Calculations on boundary diffusion of Al in hcp Ru along the (11-22)[1-100] symmetric tilt boundary with r2SCAN (remark: this method missed its lab check) yield a migration barrier of the pair of substitutional Al and a vacancy on Ru sites (along [1-100]) of 1.93 eV and a migration barrier of the pair of substitutional Al and a vacancy on Ru sites (along [11-2-3]) of 1.44 eV.